DFT results

MgAl3 (Fmmm)
functional: hybrid DFT (HSE06)
computed energy band gap: 0.00 eV